Compound; Symmetry; Case; Functional; Ionization potential (IP) [eV]
Na3Ca3GaP4; P63mc; (11-20) facet, outermost layer Na (out of NaCaP), subsurface CaP (out of NaCaP) and NaCaGaP2, from the bulk band edges; HSE06; 2.72
SrB12H12; P31c; (10-10) facet, outermost layer H, subsurface a half-occupied layer of H, BH and BH, from the bulk band edges; HSE06; 8.55
InSe2; C2/m; (001) facet, outermost layer Se, subsurface In, from the bulk band edges; HSE06; 6.05
V3AsTe3; P63/m; (11-20) surface, ending in Te over Te, VTe and V, from the bulk band edges; HSE06; 5.39